DFT results

We ran r2SCAN on Nb_B in zinc-blende boron nitride and found that its Bader charge of the Nb atom in charge state +2 is 2.41 e, its Bader charge of the Nb atom in charge state +1 is 2.07 e and its Bader charge of the Nb atom in charge state 0 is 1.68 e.